Calculated properties

the transition state of the gas-phase protolysis NbCl2F3 + HCl → NbCl3F2 + HF, singlet path by ωB97X-D3(BJ) -> d(Nb–F) of the breaking bond 2.09 angstrom, Mayer bond order (MBO) of the Nb–F bond being broken 0.49, d(H–Cl) of the breaking bond 1.51 angstrom, Mayer bond order (MBO) of the H–Cl bond being broken 0.54, length of the forming Nb–Cl bond 2.60 angstrom, Mayer bond order between the bond-forming Nb and Cl atoms 0.58